{"formula": "(10-10) Ca2Th3Ge3C surface", "sg": "P6_3/mcm, hexagonal", "xc": "DFT (r2SCAN)", "γ_surf [J/m^2]": 1.08}
{"formula": "hafnium carbide (HfC)", "sg": "P6_3/mmc, hexagonal", "experimental value": "HfC (Fm-3m): density 12.6 g/cm³ (theoretical density), cohesive energy 380 kcal/mol", "xc": "DFT (r2SCAN)", "ρ_calc [g/cm^3]": 12.67, "E_coh [eV atom⁻¹]": 7.95, "density of states at the Fermi level [per eV per atom]": 0.15}
{"formula": "Mn3Ir", "sg": "P63/mmc", "case": "(20-21) surface", "xc": "DFT (r2SCAN)", "WF [eV]": 4.27}
{"formula": "(100) CaY3Sb4S12 surface", "sg": "Pm, monoclinic", "xc": "r2SCAN+rVV10", "γ_surf [J/m^2]": 0.54}
{"formula": "In17TaSb6S36", "sg": "Pm, monoclinic", "xc": "HSEsol", "calculated energy gap [eV]": 0.57}
{"formula": "(031) Pd3Ge surface", "sg": "Pnma, orthorhombic", "xc": "DFT (r2SCAN)", "γ_surf [J/m^2]": 1.48}
{"formula": "Rh2GeAs", "sg": "Pmn2_1, orthorhombic", "xc": "DFT (r2SCAN)", "total magnetic moment per atom [μB per atom]": 0.00}
{"formula": "BaTa16Re6Sb4", "sg": "P4/mmm, tetragonal", "xc": "r2SCAN+rVV10", "bulk modulus K [GPa]": 145}
{"formula": "K8Sr8Sn8HCl39", "sg": "P1, triclinic", "case": "neutral Sn vacancy (VSn), tin chemical potential at its upper limit", "xc": "r2SCAN+rVV10", "formation energy [eV]": 1.12}
{"formula": "copper titanate (CuTiO3)", "sg": "P-1, triclinic", "xc": "r2SCAN+U", "bulk modulus K [GPa]": 127}
{"formula": "Pd5AuSn2", "sg": "Immm, orthorhombic", "xc": "DFT (r2SCAN)", "E_form [eV atom⁻¹]": -0.42}
{"formula": "germanium monosulfide (GeS)", "sg": "Pnma, orthorhombic", "xc": "r2SCAN+rVV10", "Wulff-averaged surface energy [J/m^2]": 0.33, "area fraction of the dominant facet family in the Wulff shape [%]": 32, "equilibrium crystal shape (ECS) flatness": 1.08, "particle elongation (Gibbs–Wulff construction)": 1.1, "sphericity of the Wulff shape": 0.90, "5 nm particle formation energy [eV atom⁻¹]": -0.212}